| formula | symmetry | system | experiment | method | remark | result |
|---|---|---|---|---|---|---|
| ordered W$_{0.5}$Mo$_{0.5}$Te$_{1.25}$S$_{0.25}$Se$_{0.5}$ | Cm | biaxial ε$_{∥}$ = -2.4%, (100) plane | - | rVV10 | doubtful | hole effective mass (harmonic mean over directions) 2.211 m₀ |
| WTiO$_{5}$ | Pmn2$_{1}$ | +1.6% equibiaxial strain in (001), other strain components zero | - | DFT-PBE | - | hole effective mass (harmonic mean over directions) 2.295 m₀; E$_{strained}$ − E$_{unstrained}$ 5.860 meV/atom; mean in-plane stress σ$_{∥}$ (positive = tensile) 4.087 GPa |
| Cd$_{5}$PbS$_{2}$Se$_{4}$ | Cm | uniaxial strain ε = +1.5% along [010] | - | DFT (LDA) | doubtful | hole effective mass (harmonic mean over directions) 0.856 m₀ |
| Ruddlesden-Popper Sr2SnO4 | I4/mmm | +0.5% biaxial strain in the (001) plane | - | PBEsol+D3 | - | hole effective mass (harmonic mean over directions) 1.317 m₀ |
| CrI2 | P21 | - | - | TPSS | doubtful | hole effective mass (harmonic mean over directions) 1.889 m₀ |
| Na2TaNbO6 | Fm-3m | +2% uniaxial strain along [110] | - | DFT-PBEsol | doubtful | hole effective mass (harmonic mean over directions) 1.611 m₀ |
| PbGeS$_{2}$ | Pmc2$_{1}$ | uniaxial strain ε = -0.5% along [100] | - | rev-vdW-DF2 | - | hole effective mass (harmonic mean over directions) 0.707 m₀; E$_{strained}$ − E$_{unstrained}$ 0.100 meV/atom; uniaxial stress (+ tensile, − compressive) -0.250 GPa |
| AlNO4 | P3221 | - | - | PW91 | doubtful | hole effective mass (harmonic mean over directions) 5.746 m₀ |
| TiSiC$_{2}$ | P3m1 | biaxial ε$_{∥}$ = +0.75%, (0001) plane | - | r²SCAN+rVV10 | - | hole effective mass (harmonic mean over directions) 0.367 m₀; E$_{strained}$ − E$_{unstrained}$ 1.216 meV/atom; mean in-plane stress σ$_{∥}$ (positive = tensile) 2.349 GPa |
| ordered AlP$_{0.25}$As$_{0.75}$ | Amm2 | - | - | DFT-PBEsol | - | hole effective mass (harmonic mean over directions) 0.256 m₀; shear modulus (VRH average) 41.07 GPa; Hill-averaged Young's modulus 104.3 GPa; Poisson's ratio (Hill) 0.270; Vickers hardness (empirical model) 6.201 GPa |
| AlBN$_{2}$ | P3m1 | - | - | DFT-PBEsol | - | hole effective mass (harmonic mean over directions) 0.831 m₀ |
| cubic barium chloride | Fm-3m | uniaxial strain ε = +1% along [001] | - | DFT-PBEsol | - | hole effective mass (harmonic mean over directions) 1.121 m₀; E$_{strained}$ − E$_{unstrained}$ 0.336 meV/atom; uniaxial stress (+ tensile, − compressive) 0.438 GPa |
| TiO2 | P3221 | - | TiO2 (anatase, I41/amd): hole mass 0.8 m_e (298 K) | DFT-r2SCAN | doubtful | hole effective mass (harmonic mean over directions) 1.714 m₀ |
| clinopyroxene magnesium metagermanate | C2/c | at p = 6 GPa | - | PBEsol+D3(BJ) | - | hole effective mass (harmonic mean over directions) 1.832 m₀ |
| ZnPbSSe | Pmm2 | - | - | revPBE | - | hole effective mass (harmonic mean over directions) 0.603 m₀ |
| WMoS4 | - | sheet, +1% uniaxial strain in its plane, at right angles to a shortest lattice vector | - | GFN1-xTB (tight binding) | - | hole effective mass (harmonic mean over directions) 1.124 m₀; E$_{strained}$ − E$_{unstrained}$ 0.872 meV/atom; σ$_{2D}$ (uniaxial, tensile positive) 0.909 N/m |
| ordered Sc$_{0.75}$Ga$_{0.25}$N | R-3m | uniaxial strain ε = +1.5% along [11-20] | - | DFT-PBEsol | doubtful: the gap is so narrow that the bands may be inverted | hole effective mass (harmonic mean over directions) 0.612 m₀ |
| α-Al2O3 | R-3c | -1.2% biaxial strain in the (0001) plane | - | GLLB-SC | doubtful | hole effective mass (harmonic mean over directions) 1.584 m₀ |
| Cu$_{3}$AgO$_{2}$ | R-3m | - | - | DFT-PBEsol | - | hole effective mass (harmonic mean over directions) 0.479 m₀; shear modulus (VRH average) 10.69 GPa; Hill-averaged Young's modulus 30.83 GPa; elastic modulus C$_{11}$ 108.7 GPa; elastic modulus C$_{12}$ 69.50 GPa |
| ordered Ba$_{0.5}$Sr$_{0.5}$TiO$_{3}$ | Fm-3m | shear strain of +1.5% between the [110] and [001] directions | - | DFT-PBE | doubtful | hole effective mass (harmonic mean over directions) 1.204 m₀ |
| KScSTe | Pmm2 | - | - | revPBE | doubtful | hole effective mass (harmonic mean over directions) 0.761 m₀ |
| AlYBN$_{3}$ | Cmcm | - | - | r²SCAN+rVV10 | - | hole effective mass (harmonic mean over directions) 0.868 m₀ |
| Tl2ZnTiS4 | C2/m | - | - | DFT-PBE | - | hole effective mass (harmonic mean over directions) 0.570 m₀ |
| ordered KTa$_{0.5}$Nb$_{0.5}$O$_{3}$ | R3m | at p = 4 GPa | - | DFT-PBEsol | doubtful | hole effective mass (harmonic mean over directions) 1.433 m₀ |
| GeZnO$_{2}$ | Cmmm | - | - | DFT-r2SCAN | doubtful | hole effective mass (harmonic mean over directions) 1.558 m₀ |
| novgorodovaite (CaCH$_{2}$O$_{3}$Cl) | - | biaxial ε$_{∥}$ = -1.5%, (001) plane | - | DFT-PBEsol | doubtful | hole effective mass (harmonic mean over directions) 2.560 m₀ |
| ordered LiTa$_{0.5}$Nb$_{0.5}$O$_{3}$ | Pmm2 | - | - | WC | doubtful | hole effective mass (harmonic mean over directions) 1.671 m₀ |
| LiBO2 | P21/c | -1.5% uniaxial strain along [001] | - | revTPSS | - | hole effective mass (harmonic mean over directions) 1.921 m₀; E$_{strained}$ − E$_{unstrained}$ 1.311 meV/atom; uniaxial stress (+ tensile, − compressive) -0.649 GPa |
| ordered CdTe$_{0.25}$S$_{0.75}$ | P-43m | - | - | DFT-r2SCAN | - | hole effective mass (harmonic mean over directions) 0.294 m₀ |
| WSeTe | P-6m2 | biaxial ε$_{∥}$ = -1.5%, (0001) plane | - | rev-vdW-DF2 | - | hole effective mass (harmonic mean over directions) 0.662 m₀; E$_{strained}$ − E$_{unstrained}$ 6.429 meV/atom; mean in-plane stress σ$_{∥}$ (positive = tensile) -2.974 GPa |
| LuBiAl2O6 | P4/mmm | - | - | revPBE | doubtful | hole effective mass (harmonic mean over directions) 1.108 m₀ |
| pyrochlore La2Ti2O7 | Fd-3m | +2% biaxial strain in the (001) plane | - | DFT-r2SCAN | - | hole effective mass (harmonic mean over directions) 0.671 m₀; E$_{strained}$ − E$_{unstrained}$ 9.614 meV/atom; mean in-plane stress σ$_{∥}$ (positive = tensile) 6.080 GPa |